crystal & system & method & remark & binding energy E$_{b}$ of the oxygen 1s level with respect to the vacuum level of the surface without adsorbates (calibrated to one measured line) [eV] & XPS chemical shift of O 1s from the substrate component [eV] \\
\hline
OH-terminated α-cristobalite SiO$_{2}$(101) bearing 4.9 single Si–OH groups per square nanometer & surface O atom (bonded to H and Si, and to Hf of the adsorbate; level with the adsorbate-free surface's top heavy atom) beside the adsorbed product of the step Hf-O-H* + InMe3 → Hf-O-InMe2* + CH4 (earlier: HfCl4 binds at O-H and loses Cl as HCl, then H2O replaces the grafted group's Cl with OH, releasing HCl (three times)), at a coverage of 0.61/nm² & PBEsol ΔSCF on r2SCAN+rVV10 geometries & its lab check passed, but had no case like this; the product may have lower forms & 539.39 & 1.44 \\